cesium [Fm-3m, No. 225], r2SCAN structure by DFT (PBEsol) → ρ₀λ figure of merit in the constant-mean-free-path approximation 31.9 ×10⁻¹⁶ Ω m²
amorphous HfO2 with 6.7 OH per nm², reaction HfCl4 → HfCl3* + Cl* at a full inhibitor layer of ethanethiol (bound by EtSH + OH* → C2H5S* + H2O; 3.3 per nm²), 1.19 nm² cell, gas at 10 Pa by transition-state theory on optB88-vdW//r²SCAN+rVV10 (remark: not checked against measurements; from a constrained structure, not a true saddle; one patch of a glass that a learned potential made; the top may be a constrained point on the way into the layer; with estimated vibrations) → log10 of the surface reaction rate constant relative to the adsorbed state, k in s⁻¹, T = 250 °C 2.0
ZrO2 [Pca21], C on O's site, on the 4a site with 3 Zr + 1 O neighbours at a mean 2.23 Å by DD-RSH-CAM → shortest C–O bond length, q = 0 1.51 angstrom, carbon displacement from the lattice site in the 0 charge state 0.57 angstrom, shortest C–Zr bond length, q = -2 2.08 angstrom, carbon displacement from the lattice site in the -2 charge state 0.45 angstrom
rutile germania [P42/mnm, No. 136], N at the O position (N_O), charge +2, spin 1/2, about C1 symmetry, nucleus: O with 3 Ge at 1.84 to 1.90 Å, 2.47 Å from the atom with the most spin by r²SCAN on HSE06 geometries (remark: this charge is never the stable one) → eQV_zz/h at the ¹⁷O nucleus 7.56 MHz, local spin population from Voronoi analysis 0.015 electrons
GaEt3 adsorbed on α-cristobalite SiO2(101) with 4.9 Si-CH3 per nm², coverage 0.61 per nm², intact by r²SCAN+rVV10 (remark: not checked against measurements) → E_ads (negative for stable adsorption) -0.57 eV
otherwise clean Si0.5Ge0.5(001)-(2×1) coherently strained to Si (−2.0% strain), reaction BH2* → BH* + H* (decomposition of an adsorbed fragment; the group's H moves to a surface Si atom that is three or more bonds from its site, and its B atom bonds to a surface Si atom that is two bonds from its site) at the two atoms of one dimer (Si-BH2 and Si-H), 2.36 nm² cell by rev-vdW-DF2//r²SCAN+rVV10 (remark: r2SCAN+rVV10 missed its lab check on barriers; a state with two lone dangling bonds may have a lower, spin-polarized form; one random arrangement of the alloy; the surface rearranged as it relaxed) → activation energy 2.07 eV, reverse activation energy 2.03 eV
β-Si3N4(0001) with 6.0 NH2 and 6.0 NH per nm², etch step (*N)ZrF3 + HF(g) → *NH + ZrF4(g) (HF breaking the last Zr-N back bond; once the site has reacted with 2 HF; Zr in place of the reacting Si atom; the site also has a dative bond to *NH2), 1.50 nm² cell by transition-state theory on rev-vdW-DF2//r²SCAN+rVV10 (remark: r2SCAN+rVV10 missed its lab check on barriers; the products lie above the transition state) → log10 of the elementary-step rate per free surface site in s⁻¹ from the gas at p = 1 Torr and T = 250 °C -0.3, log10 of the elementary-step rate per free surface site in s⁻¹ from the gas at p = 1 Torr and T = 600 °C 0.8
gaseous SiF3(SH)⁺, doublet, cation of: trifluoro(sulfanyl)silane by ωB97X-D3(BJ) → ZPE 0.511 eV, lowest harmonic vibrational frequency 108 1/cm, highest harmonic vibrational frequency 2655 1/cm
clean Si(100)-p(2×2) with buckled dimers, reaction PH3 → PH2* + H*, 1.18 nm² cell by r²SCAN+rVV10 (remark: not checked against measurements) → E(adsorbed products) − E(separated reactants) -2.26 eV
gaseous TiCl(OMe)⁻, anion of: chloro(methoxo)titanium by ωB97M-V//ωB97X-D3(BJ) → ground state multiplicity M 2
gas-phase dissociation GaMe2(NMe2) → GaMe2 + NMe2 by PBE0-D3(BJ)//ωB97X-D3(BJ) (remark: not checked against measurements) → dissociation energy at 0 K 3.27 eV
Σ9 (114)[1-10] symmetric tilt grain boundary in L12 Al3Sc by RPBE (remark: not checked against measurements) → grain-boundary energy, γGB 0.731 J m-2